DFT results

When tricarbonyl(trimethylenemethane)ruthenium adsorbed on a full inhibitor layer of (3-aminopropyl)triethoxysilane (bound by APTES + H* → SiC7H18NO2* + C2H6O; 1.4 per nm²) on a-SiO₂ with a surface OH coverage of 4.1 per nm² (lateral cell area: 1.45 nm²) is calculated with transition-state theory on rev-vdW-DF2//r2SCAN+rVV10 (remark: not checked against measurements; one patch of a glass that a learned potential made; the slab has a lower form; with estimated vibrations), the 150 °C rate constant for desorption as the intact molecule, as log10(k/s⁻¹) is 12.4.